We ran r2SCAN + T-matrix and Boltzmann transport on interstitial Na in 3C-silicon carbide (F4̄3m, #216) (+1 charge state, excluding phonon scattering by free carriers) (remark: this method missed its lab check on dopants that give free carriers; the defect's scattering is probably a little low; may not be converged in the phonon mesh) and found that its concentration of defects at which the phonon thermal conductivity at room temperature falls by 10% is 7.3e+18 cm⁻³ and its concentration of defects at which the phonon thermal conductivity at room temperature falls by 50% is 1.4e+20 cm⁻³.